{"formula": "gas-phase dissociation YCl2(OtBu)⁻ → YCl(OtBu) + Cl⁻", "xc": "ωB97M-V//ωB97X-D3(BJ)", "remark": "not checked against measurements", "dissociation energy D_0 [eV]": 2.78}
{"formula": "Si3H8 adsorbed on Si-terminated tetragonal MoSi2(112) precovered with 3.6 (Cp) per nm²", "case": "1.65 nm² cell", "xc": "r²SCAN+rVV10//rev-vdW-DF2", "remark": "the same calculation in rev-vdW-DF2 missed its lab check on clean surfaces; the search may have missed a lower arrangement of the layer; the clean surface's cell may differ in width", "change in E_ads with respect to the pristine surface (positive = less strongly bound) [eV]": 0.10}
{"formula": "one adsorbed Zr atom on an Cu(110) substrate", "xc": "transition-state theory on RPBE with r²SCAN+rVV10's prefactor", "remark": "the same calculation in r2SCAN+rVV10 missed its lab check on barriers; the adatom is metastable, as it's lower once it enters or rearranges the surface; the prefactor is assumed, and may be tenfold off; only a scale, as the barrier is under 3 kT", "rate constant kex(25 °C) per path for exchange with a surface atom [s⁻¹]": 7.3e+11, "rate constant kex(100 °C) per path for exchange with a surface atom [s⁻¹]": 8.7e+11, "rate constant kex(250 °C) per path for exchange with a surface atom [s⁻¹]": 1.1e+12, "rate constant kex(400 °C) per path for exchange with a surface atom [s⁻¹]": 1.2e+12}
{"formula": "clean (100) facet of the cubic polymorph of TaN (distorted structure)", "case": "Cl atom (bonded to Al, and to Ta of the surface) of intact adsorbed AlMe2Cl, coverage 0.65 per nm²", "xc": "RPBE ΔSCF on r²SCAN+rVV10 geometries", "remark": "not checked against measurements; the thin slab distorts; the surface is metastable, as it has a lower form; the slab is probably too thin, so it may be 0.4 eV off", "core-level Cl 2p3/2 binding-energy shift (relative to Cl bonded to Al in gaseous AlMe2Cl, after adding the adsorbate-free surface's work function) [eV]": -1.88}
{"formula": "protonolysis reaction W(OH)2F4(g) + H2O(g) → W(OH)3F3(g) + HF(g)", "xc": "ωB97X-D3(BJ)", "298 K reaction entropy at 1 bar [J/(mol K)]": -25.0, "zero-point energy correction to the reaction enthalpy [kJ/mol]": -0.2}
{"formula": "the reaction MoO2Cl2(g) + 3/2 H2(g) + NH3(g) → MoN(s) + 2 HCl(g) + 2 H2O(g)", "xc": "optB88-vdW//rev-vdW-DF2", "remark": "this method missed its lab check, putting depositions too far uphill", "electronic reaction energy ΔEr [eV]": 0.47, "ΔG_rxn (200 °C, each gas at 1 bar) [eV]": 0.26, "ΔG_rxn (300 °C, each gas at 1 bar) [eV]": 0.20, "ΔG_rxn (400 °C, each gas at 1 bar) [eV]": 0.15}
{"formula": "luzonite Ga3AlAs4", "sg": "P-43m", "case": "Rh on Ga's site, an ordered alloy", "xc": "HSE06", "remark": "a charge may not be stable", "max. stable charge state q [e]": 2, "lowest stable net charge [e]": -2}
{"formula": "α-cristobalite SiO2(101) surface with 4.9 single silanol groups per nm²", "case": "band of the bend of OH bonded to Si (mixed with the Si-O stretch of OH bonded to Si; motion of the slab's own bonds; 2 modes per cell) at the reacting site before the step O-H* + HfBr4 → O-HfBr3* + HBr, 1.6 nm² cell", "xc": "rev-vdW-DF2", "remark": "such values missed their lab check in r2SCAN+rVV10", "mean harmonic wavenumber weighted by IR intensity [cm-1]": 977}
{"formula": "aqueous conversion of [Te(C4H3O6)(OH)4]⁻ (octahedral, singlet, ligand bound by 2 alcohol O, protonated at carboxyl O) to [TeO(C4H4O6)(OH)3]⁻ (octahedral, singlet, ligand bound by 2 alcohol O, protonated at carboxyl O ×2)", "case": "balanced by liquid water; ligand, in any protonation state: L-tartrate", "xc": "PBE0-D3(BJ)/SMD//B3LYP-D4 with no outer waters", "remark": "not checked against measurements", "change in standard Gibbs free energy at 25 °C [kJ/mol]": 6.6}
{"formula": "α-Al2O3", "sg": "R-3c", "case": "C on O's site next to Ge on Al's site, charge +1, C1 symmetry", "xc": "HSE06 at r²SCAN's lattice", "d(C–Ge) at the defect [Å]": 1.861}
{"formula": "near-interface V_Si in the Si(001)/SiO2 system, interface model 3", "case": "2.1 Å into the Si from interface 1, at a site bonded to 4 Si", "xc": "HISS", "remark": "one site in one model; shallow levels aren't counted; the defect moves or rebonds away from this site; includes a wider rearrangement of the stack; its rebonding leaves an atom further out short of a bond", "stable charge state q for EF = EV (Si) [e]": 1, "stable charge state at the Si CBM [e]": -1}
{"formula": "amorphous oxide of In and Zn in the atomic ratio 2:1", "case": "H atom (neighbours In at 1.90 Å (which has 3 O), In at 2.00 Å (5 O); nearest O at 2.80 and 2.85 Å) at an O vacancy holding one H (charge 0; as H on metal; the missing O was bonded to 3 In; nearest metals In at 1.8 Å, In at 2.3 Å, In at 2.3 Å, Zn at 3.1 Å and In at 3.5 Å)", "xc": "LAK on r²SCAN geometries", "remark": "a learned potential made the glass; it may ionize in a larger cell; this form is never the stable one in HSE06", "s-channel spin population in the atom's projector augmented-wave sphere [electrons]": 0.054}
{"formula": "Sn on Ir's site in amorphous Ir45Ta55", "case": "mean over sites", "xc": "PBEsol on r²SCAN geometries", "remark": "the same calculation in r2SCAN missed its lab check; a learned potential made the glass; only 2 sites gave a value; sites were chosen for an easy hop of the host's atom", "vacancy-assisted diffusion activation energy measured from the Ir self-diffusion value (difference of migration barriers, less the binding to the vacancy) [eV]": -0.76}
{"formula": "wurtzite AlN with Si on 2.08% of the cation sites and C on 2.08% of the anion sites", "case": "stress-free, one quasi-random Al47SiCN47 cell", "xc": "r²SCAN+rVV10", "mean bond length of carbon atoms [Å]": 1.880}
{"formula": "ZrSiO4", "sg": "I41/amd", "case": "N on O's site, charge +3, spin 1, about C1 symmetry, nucleus: O with 1 Si at 1.63 Å and 2 Zr at 2.12 to 2.27 Å, 2.91 Å from the atom with the most spin", "xc": "HSE06", "remark": "this charge is never the stable one; a lower, rearranged state exists", "isotropic part of the ¹⁷O hyperfine tensor [MHz]": -1.72, "uniaxial hyperfine constant b of the oxygen-17 nucleus (A∥ = a + 2b) [MHz]": -1.04, "electric quadrupole interaction constant eQV_zz/h of O-17 [MHz]": -2.79, "EFG asymmetry (Vxx − Vyy)/Vzz": 0.75, "spin density integrated over the atom's Voronoi cell [electrons]": 0.009, "net p-electron spin within the atom's projector augmented-wave sphere [electrons]": 0.007}
{"formula": "beta-gallium sesquioxide", "sg": "C2/m, No. 12", "case": "lithium dopant on a gallium site (LiGa), charge 0, spin 1, on the Ga site with 4 O at a mean 1.84 Å, about C1 symmetry, nucleus: O with 1 Li at 1.97 Å and 2 Ga at 2.02 Å, with the most spin", "xc": "HSE06", "principal component of A(¹⁷O) with the smallest absolute value [MHz]": 42.1, "intermediate-magnitude principal value of the ¹⁷O hyperfine tensor [MHz]": 43.6, "largest-magnitude principal value of the ¹⁷O hyperfine tensor [MHz]": -158, "core spin-polarisation contribution to A_iso(¹⁷O) [MHz]": 57.6}
{"formula": "amorphous oxide of In and Ga in the atomic ratio 3:1", "case": "O atom (bonded to 3 In; 1.94 Å from the defect) at interstitial H (charge +1; as a hydroxyl; nearest metals Ga at 2.5 Å, In at 2.6 Å, In at 2.9 Å, In at 3.0 Å and In at 3.1 Å)", "xc": "LAK on r²SCAN geometries", "remark": "such values missed their lab check; a learned potential made the glass", "NQCC C_Q for ¹⁷O [MHz]": 3.29}
{"formula": "aqueous cleavage of the Ti-N bond of Ti(OH)3-NHTi(OH)3 (a cluster model of the oxidised surface of a nitride of Ti) by water (helped by NH3)", "case": "3 further explicit waters, etchant at 1 mol/L, hydrolysis", "xc": "ωB97M-V/SMD//B3LYP-D4", "remark": "this method missed its lab check; the metal has fewer neighbors than in many solids, so may react far more easily than its film; the metal may hold too few waters; ωB97M-V's barriers on metals are below measured ones; forms with a further bridge, which can be much lower, were left out", "ΔG‡(25 °C, largest rise from reactants or any earlier minimum) [kJ/mol]": 16.2, "log10 of the Eyring rate constant per bond (s⁻¹) at 25 °C and 1 M etchant": 9.9}
{"formula": "clean Cu2O(111)", "case": "reaction Cu* + TaCl5(g) → [1 Ta in Cu's place, with 4 Cl adsorbed]* + CuCl(g) at a top Cu atom (originally bonded to 1 O), 1.24 nm² cell", "xc": "r²SCAN+rVV10", "remark": "not checked against measurements; a state may be metastable; another spin state is close in energy; its electronic state is in doubt; the new atom lies far from the old one's site", "reaction energy for the conversion step [eV]": -1.41}
{"formula": "amorphous oxide with a metal composition of In:Ga:Zn = 2:3:1", "case": "O atom (bonded to 3 In and 1 Ga at 2.08 to 2.22 Å), defect-free, quenched sample 7", "xc": "HSE06 on r²SCAN geometries", "remark": "such values missed their lab check; a learned potential made the glass", "NQCC C_Q for ¹⁷O [MHz]": -1.95}
{"formula": "gas-phase dissociative ionization e⁻ + triaz → (CH3)2CHNN + NiPr⁺ (rearranged) + 2 e⁻", "case": "parent molecule: the neutral radical of the 1,3-diisopropyltriazenido ligand", "xc": "CCSD(T)//ωB97X-D3(BJ)", "remark": "not checked against measurements", "thermochemical threshold at 0 K [eV]": 8.20}
{"formula": "RP Ba4Hf3O10", "case": "(001) film at -2% biaxial strain, space group Cmce, the ideal Ruddlesden-Popper cell's axes a ≤ b", "xc": "r²SCAN+rVV10", "remark": "not checked against measurements", "lattice constant a [Å]": 4.079, "unit-cell dimension b [Å]": 4.079, "c-axis lattice constant [Å]": 30.462, "volume per formula unit [Å3]": 253.41, "average cation–anion–cation bond angle between linked octahedra [deg]": 174.9}
{"formula": "the reaction N2O* → NO* + N* on Ru(0001) precovered with 1.3 dmpd per nm²", "case": "1.59 nm² cell, dmpd: 2,4-dimethylpentadienyl", "xc": "rev-vdW-DF2", "remark": "this method missed its lab check on clean surfaces' barriers", "Ea from the adsorbed reactant [eV]": 0.19, "reverse barrier height, Eb,rev, from products at infinite separation on the surface [eV]": 2.30, "apparent activation energy relative to the gas-phase reactant [eV]": -1.31}
{"formula": "thermal ALD of NiAl on Al-terminated NiAl(100) from Ni(dmap)2, then Al(CH3CH(CH2)CH3)3", "case": "doses: 10 Pa for 2 s then 100 Pa for 10 s, with 5 s purges, dmap: 1-dimethylamino-2-propoxide", "xc": "a mean-field microkinetic model on RPBE//rev-vdW-DF2 (worse than guessing on published processes)", "remark": "this model missed its lab check; growth from the precursor alone may be false; the precursor already loosens a ligand as it lands; the model has no sink for the precursor's carbon, so any that stays limits growth; saturation is unsure, as dense layers rebuild the surface; unlimited, CVD-like growth from an endless supply of gas, off the film's composition, with solid C favoured", "net number of Al atoms deposited per unit area per cycle at 200 °C [atoms/nm²]": 0.065, "net number of Ni atoms deposited per unit area per cycle at 200 °C [atoms/nm²]": 11}